crystal & system & method & remark & d_min(N_ads-Si_surf) [Å] & largest N-H bond length change, adsorbed minus free molecule [Å] \\
\hline
NH2 on a clean Si(111) slab with a (2×2) adatom–rest-atom structure & coverage 0.65 × 10¹⁴ cm⁻², molecular state & r²SCAN+rVV10 & the gap nearly closes, so it's sensitive to the cell and method & 1.73 & -0.015 \\